{"compound": "tetragonal Co2TaTi", "space_group": "P4/mmm", "method": "GGA-PBEsol", "electronic DOS in a window of about ±0.4 eV centered on the Fermi energy [states/eV per atom]": 0.852}
{"compound": "tetragonal Ru5V4Zr", "space_group": "P4/mmm", "system": "(110) facet, 4.2 Å slab", "method": "GAM", "work function φ [eV]": 4.24}
{"compound": "orthorhombic Co4TaNbTi2Si4", "space_group": "Pmm2", "method": "HISS", "remark": "doubtful: it includes the strain energy of another functional's geometry", "formation energy referenced to the Pmm2 phases of Ti3TaCo4Si4 and Nb3TaCo4Si4 [meV/atom]": 103.1}
{"compound": "trigonal Zn3Cd2Mg3O8", "space_group": "P3m1", "system": "V_Zn[0] center (site 2 of 3), supercell of 48 atoms", "method": "GGA-PBEsol", "remark": "doubtful: the moment doesn't fit the electron count, so bands are partly filled on this k-mesh", "theoretical width of the largest electronic gap close to EF [eV]": 0.555, "theoretical gap between the highest occupied and lowest unoccupied levels [eV]": 0.000}
{"compound": "orthorhombic KCNSe", "space_group": "Pbcm", "method": "HSE06@PBE", "theoretical lowest direct band-gap energy E_dir [eV]": 4.713}
{"compound": "trigonal Pt6Ca2Si3", "space_group": "P31m", "system": "V_Ca[0] center, 33-site supercell, all Δμ = 0 relative to the elemental phases", "method": "r2SCAN+SOC", "formation enthalpy [eV]": 3.92}
{"compound": "orthorhombic Ga4Au3Sr2Sb", "space_group": "C222", "system": "Al_Ga center (site 2 of 3), substituted fraction x = 1/12", "method": "HSE", "electronic DOS in a window of about ±0.4 eV centered on the Fermi energy [states/eV per atom]": 0.321}
{"compound": "monoclinic Ga6PAs5", "space_group": "Cm", "method": "SevenNet-0 (machine-learned potential)", "enthalpy of formation [eV atom⁻¹]": -0.36}
{"compound": "Heusler AlPd2Hf", "system": "(110) facet, 4.5 Å slab", "method": "MGGAC", "theoretical Eg [eV]": 0.00, "observed": "bulk AlPd2Hf (L2_1, Fm-3m): band gap 0 eV (a metal, no gap)"}
{"compound": "tetragonal Cu2Nb3", "space_group": "I4/mmm", "system": "niobium-site vanadium (next to 2 Cu and 12 Nb), substituted fraction x = 1/15", "method": "r²SCAN", "lattice constant a [angstrom]": 3.263, "c [angstrom]": 14.50, "⟨dNN⟩ (dopant site, 14-fold coordination) [angstrom]": 2.931, "volumetric strain based on volume per atom [%]": -1.323}
{"compound": "monoclinic Mo3TaSe8", "space_group": "Pm", "method": "rVV10", "modulus of rigidity (Hill average) [GPa]": 29.83, "Hill Young's modulus EH [GPa]": 74.69, "Poisson's ratio (Voigt–Reuss–Hill average)": 0.252}
{"compound": "A15 IrV3", "system": "Pb_V center, substituted fraction x = 1/24", "method": "AM05", "remark": "doubtful: it includes the strain energy of another functional's geometry", "energy of substitution [eV]": 2.74}
{"compound": "orthorhombic Al2NiIrMo12", "space_group": "Pmm2", "method": "LDA", "remark": "doubtful: the average over energy may be far from the value at the Fermi level itself, and can even change the other way", "electronic DOS in a window of about ±0.4 eV centered on the Fermi energy [states/eV per atom]": 0.816}
{"compound": "triclinic Ga2Ag2Mg2Se5I", "space_group": "P1", "system": "dopants on nearby sites", "method": "PET-OMat-S (machine-learned potential)", "pair interaction energy E_int (negative values indicate attraction) [eV]": -0.428}
{"compound": "orthorhombic Os5CrV6", "space_group": "Immm", "method": "GGA-PBEsol", "average volume per atom [Å³/atom]": 13.1}
{"compound": "Ag2TeI6", "space_group": "R-3", "method": "HSE06+D3", "lattice constant a [angstrom]": 7.446, "c [angstrom]": 20.66, "density [g/cm³]": 5.550, "mean nearest-neighbour distance [angstrom]": 2.954, "avg. distance from Ag to its 6 NNs [angstrom]": 3.065}
{"compound": "V3W5", "space_group": "P4/mmm", "system": "(110) surface, 4.4 Å film", "method": "GGA-PBEsol", "work function φ [eV]": 4.76}
{"compound": "Ga4NAs2Sb", "space_group": "I-4", "system": "C substituting for N, 1 in 4", "method": "r²SCAN", "energy of substitution [eV]": 1.68}
{"compound": "triclinic Ga5In3P2As6", "space_group": "P1", "system": "As_P[0] center (site 1 of 2), 32-site supercell, all Δμ = 0 relative to the elemental phases", "method": "GGA-PBEsol", "formation enthalpy [eV]": 0.13}
{"compound": "tetragonal MoHf2Si2", "space_group": "P4/mbm", "method": "LDA", "enthalpy of formation [eV atom⁻¹]": -0.83}
{"compound": "Sc3In2Se6", "space_group": "C2/m", "system": "(010) surface, 5.8 Å film", "method": "r2SCAN+SOC", "remark": "doubtful: it includes the strain energy of another functional's geometry", "E_surf [J m-2]": 0.85}
{"compound": "tetragonal AlFe5Si4", "space_group": "P4/mmm", "system": "(101) facet, 10.8 Å slab", "method": "GGA-PBEsol", "magnetization M [Bohr magnetons per atom]": 0.25}
{"compound": "monoclinic Al3In5P8", "space_group": "Cm", "system": "V_In[0] center (site 3 of 5), supercell of 32 atoms", "method": "r²SCAN", "average outward displacement of the defect's nearest neighbors [angstrom]": -0.013, "maximum displacement of a host atom from its unrelaxed position [angstrom]": 0.177}
{"compound": "rhombohedral In2TeS", "space_group": "R3m", "method": "PET-MAD-S 1.6+D3(BJ) (machine-learned potential)", "remark": "without LO-TO splitting", "highest Γ-point phonon frequency [cm⁻¹]": 249}